Task: estimate the PET-OMAD-S (machine-learned potential) result for VAu (Pmma).
Answer: lowest optical phonon at the zone centre (negative if imaginary) 84.52 cm⁻¹

Task: estimate the PET-OMat-S (machine-learned potential) result for Al3BP4 (P63mc).
Answer: mean lattice thermal conductivity at 300 K 56.47 W/(m K), lattice thermal conductivity across the c axis at 300 K 53.35 W/(m K), lattice thermal conductivity along the c axis at 300 K 62.70 W/(m K) and mean lattice thermal conductivity at 300 K with a single isotope of each element 56.62 W/(m K)

Q: What does hybrid DFT (HSE06) give for zinc-blende Si0.5Ge0.5 (+2.25% uniaxial strain along [110])?
A: The lowest optical phonon at the zone centre (negative if imaginary) is 412.1 cm⁻¹.

Task: estimate the DFT (r2SCAN) result for Ba4SSe3 (Cmmm) (-1.2% biaxial strain in the (100) plane) (remark: without LO-TO splitting).
Answer: highest zone-center phonon frequency 180 cm⁻¹

Task: estimate the WC+SOC result for Cd3ZnIn2 (P4/mmm).
Answer: density of states within about 0.2 eV of the Fermi level 0.384 states/eV per atom

Task: estimate the DFT (PBEsol) result for TiMoGe2Si2 (Amm2) (-2% uniaxial strain along [001]).
Answer: density of states within about 0.2 eV of the Fermi level 0.416 states/eV per atom, energy relative to the unstrained cell 6.068 meV/atom and uniaxial stress, positive in tension -6.814 GPa

Task: estimate the MACE-MPA-0 (machine-learned potential) result for LaRh2PdB (P4/mmm).
Answer: volume 16.0 Å³ per atom

Task: estimate the hybrid DFT (HSE06) result for ordered ZnS0.6Se0.2Te0.2 (R3m) (+3% biaxial strain in the (10-10) plane, other dimensions held).
Answer: calculated smallest direct gap 0.834 eV, energy relative to the unstrained cell 18.05 meV/atom and mean in-plane stress, positive in tension 4.048 GPa